{"formula": "Ni1 Pt3 Si8", "sg": "Pm-3m, no. 221", "xc": "DFT-r2SCAN", "cell length a [Å]": 5.679, "mass per unit volume [g cm⁻³]": 7.875, "average nearest-neighbor distance ⟨dNN⟩ [Å]": 2.404, "shortest bond length from Ni to its first coordination sphere [Å]": 2.375, "longest Ni–neighbour distance in the first coordination sphere [Å]": 2.375}
{"formula": "B1 Ga4 P5", "sg": "R3m, no. 160", "xc": "DFT-HSE06", "cell length a [Å]": 3.740, "length of lattice vector c [Å]": 46.11, "mass per unit volume [g cm⁻³]": 3.965, "average nearest-neighbor distance ⟨dNN⟩ [Å]": 2.240, "shortest bond length from Ga to its first coordination sphere [Å]": 2.320, "longest Ga–neighbour distance in the first coordination sphere [Å]": 2.360}
{"formula": "Nb5 Pb1", "sg": "Cmmm, no. 65", "case": "biaxially strained by +1% in the (010) plane", "xc": "DFT-r2SCAN", "cell length a [Å]": 4.724, "cell parameter along the b axis [Å]": 13.70, "length of lattice vector c [Å]": 3.533, "mass per unit volume [g cm⁻³]": 9.755, "average nearest-neighbor distance ⟨dNN⟩ [Å]": 2.842, "shortest bond length from Pb to its first coordination sphere [Å]": 2.950}
{"formula": "Cd2 Hg2 S3 Te1", "sg": "Pmmm, no. 47", "xc": "DFT-r2SCAN", "cell length a [Å]": 3.939, "cell parameter along the b axis [Å]": 5.816, "length of lattice vector c [Å]": 7.938, "mass per unit volume [g cm⁻³]": 7.758, "average nearest-neighbor distance ⟨dNN⟩ [Å]": 2.755}
{"formula": "Br2 Pd1 S6", "sg": "P-1, no. 2", "xc": "r2SCAN+rVV10", "cell length a [Å]": 4.261, "cell parameter along the b axis [Å]": 7.245, "length of lattice vector c [Å]": 7.700, "mass per unit volume [g cm⁻³]": 3.586, "average nearest-neighbor distance ⟨dNN⟩ [Å]": 2.177, "shortest bond length from S to its first coordination sphere [Å]": 2.041}
{"formula": "Re2 S5 Te3 W2", "sg": "P3m1, no. 156", "case": "biaxially strained by -1% in the (0001) plane", "xc": "r2SCAN+D3(BJ)", "cell length a [Å]": 3.202, "length of lattice vector c [Å]": 26.58, "mass per unit volume [g cm⁻³]": 9.026, "average nearest-neighbor distance ⟨dNN⟩ [Å]": 2.505, "shortest bond length from Te to its first coordination sphere [Å]": 2.697, "longest Te–neighbour distance in the first coordination sphere [Å]": 2.787}
{"formula": "Ga1 Hf2 N1", "sg": "R-3m, no. 166", "xc": "DFT-r2SCAN", "cell length a [Å]": 3.196, "length of lattice vector c [Å]": 20.72, "mass per unit volume [g cm⁻³]": 11.98, "average nearest-neighbor distance ⟨dNN⟩ [Å]": 2.393}
{"formula": "SeO3", "sg": "Cmcm", "case": "at 1 GPa", "xc": "HSE06+D3", "cell length a [Å]": 5.645, "cell parameter along the b axis [Å]": 9.841, "length of lattice vector c [Å]": 5.351, "mass per unit volume [g cm⁻³]": 2.837, "average nearest-neighbor distance ⟨dNN⟩ [Å]": 1.589, "shortest bond length from Se to its first coordination sphere [Å]": 1.581, "lab value": "SeO3 (tetragonal, P-421c) at ambient pressure: density 3.44 g/cm³ (298 K)"}